HfTaN2 [P-3m1], Zr substituting for Hf, 1 in 9 by PBEsol -> substitution energy -0.13 eV
RbAg3S2 [C2/m] by PBEsol -> theoretical widest gap near the Fermi level 0.210 eV, theoretical gap between filled and empty levels 0.210 eV
YNi4In [F-43m], Co substituting for Ni, 1 in 16 by HSE06 -> density of states within about 0.4 eV of the Fermi level 0.385 states/eV per atom, spin polarisation near the Fermi level 3.54 %, largest spin moment on one atom 1.911 μB
trigonal WSnS4 [P-3m1], S_W^{×} defect, pure-element reservoirs, 48-atom supercell by r2SCAN+D3(BJ) -> formation energy 5.70 eV
tetragonal Cd4SSe2Te [I-42m], (100)-oriented surface, 6.1 Å thick film by PBEsol -> electron affinity 3.80 eV
orthorhombic YWN3 [Pmc2_1] by r2SCAN -> formation energy -1.19 eV per atom
trigonal AlSnO3 [P-31m], Cd_Al defect, 1 out of 6 by LDA -> net spin moment of the cell 1 μB, largest spin moment on one atom 0.125 μB
MgO2 [Pa-3], Pd substituting for Mg, 1 in 16 by MACE-MPA-0 (machine-learned potential) -> substitution energy 4.33 eV
tetragonal Ta3Nb4Mn [P4/mmm], (110)-oriented surface, 6.8 Å thick film by HSE06 (remark: doubtful: the cells may be in different spin or electronic states, so their differences needn't come from the stated change) -> density of states within about 0.2 eV of the Fermi level 0.697 states/eV per atom
SrLaCuTe3 [P21/m], (010) surface, 6.6 Å film by HSE06 -> theoretical smallest direct gap 1.587 eV
cubic Mg3ZnSe4 [P-43m], Sb_Se defect, 1 out of 16 by r2SCAN+D3(BJ)-ATM -> net spin moment of the cell 1 μB, largest spin moment on one atom 0.279 μB
In3Ga3P4As2 [Pmm2], neutral O interstitial, 24-atom cell by vdW-DF-cx -> theoretical widest gap near the Fermi level 0.543 eV, theoretical gap between filled and empty levels 0.543 eV